DFT results

* freestanding (110)-oriented HfO2 thin film 8 cation layers thick, cut from the ferroelectric orthorhombic Pca2_1 phase, polar axis c, at +3% biaxial strain, bare: r²SCAN+rVV10 (remark: not checked against measurements) σ_11 for bulk material strained to match the film (axis 1 along the 5.19 Å in-plane cell edge, tension positive) 13.06 GPa, in-plane normal stress of the equally strained bulk transverse to the 5.19 Å lattice vector (positive in tension) 11.70 GPa, magnitude of σ_xy in the identically strained bulk (x along the 5.19 Å cell edge, y in-plane) 0.02 GPa, surface stress f_xx (x along the 5.19 Å cell edge, tensile > 0) -2.81 N/m, in-plane surface stress normal to the 5.19 Å lattice vector (positive = tensile) 0.63 N/m, magnitude of the surface stress f_xy (x along the 5.19 Å cell edge) 0.02 N/m
* low quartz (SiO2), v(O)–P(Si) complex, net spin 0 μB at charge +1 and 1 μB at charge 0, in a metastable form at charge 0: HSE06 hybrid DFT (remark: such values missed their lab check) energy released on relaxing charge state +1 from the equilibrium geometry of charge state 0 to its own 2.15 eV, S_HR in charge state +1, from the geometry of charge state 0 81, ħω_eff, charge state q = +1, along the +1/0 configuration coordinate 23 meV, ħω_eff, charge state q = 0, along the +1/0 configuration coordinate 24 meV, emission bandwidth at 0 K for hole capture by a center of charge 0 0.64 eV